formula & space group & theory & CBM effective mass [m_0] \\
\hline
Ag₂Cl₆KY & R3 & r²SCAN+rVV10 & 0.46 \\
MnNi₂O₆Sb & P1 & r²SCAN+U & 4.00 \\
AsBiNa₂Se₄ & P2/m & r²SCAN+rVV10 & 0.19 \\
OPScSr & Pmc2₁ & r²SCAN & 1.10 \\
CrIn₂O₈Sb & Cmmm & r²SCAN+U & 2.90 \\
AgF₆H₃ & P1̄ & r²SCAN+rVV10 & 3.50 \\
Br₈CaGa₂Hg & R3̄ & r²SCAN+rVV10 & 2.20 \\
K₂Mn₃S₄ & P2/c & r²SCAN & 5.80 \\
C₈H₁₀Cl₃PTi & P1̄ & r²SCAN+rVV10 & 21.00 \\
B₂KO₆Sb & Cc & r²SCAN & 0.65 \\
RbBi(SeO4)2 & R-3 & r²SCAN & 0.67 \\
AcBiO₆Ra₂ & R3̄ & r²SCAN & 0.49 \\
BaBr₆Th & Pmma & r²SCAN+rVV10 & 13.00 \\
O₆PtTeZn & P4₂nm & r²SCAN & 0.50 \\
Sc2Hf2O7 & C2/m & r²SCAN & 1.80 \\
HgSe₂Zn & Pmn2₁ & r²SCAN+rVV10 & 0.06 \\
orthorhombic calcium metatantalate & - & r²SCAN & 1.50 \\
Cr₂F₁₂Zn & P1̄ & r²SCAN+U+rVV10 & 12.00 \\
C₁₄H₁₃PS & P2₁ & r²SCAN+rVV10 & 3.60 \\
brushite CaHPO₄·2H₂O & - & r²SCAN+rVV10 & 0.51 \\
Li4CoMn3O8 & C2/m & r²SCAN+U & 1.50 \\
Ba6N3IBr2 & P-3m1 & r²SCAN+rVV10 & 0.60 \\
GdAuTe2 & P-421m & r²SCAN+rVV10 & 0.28 \\
MnNdO₄ & I4₁/amd & r²SCAN+U & 7.00 \\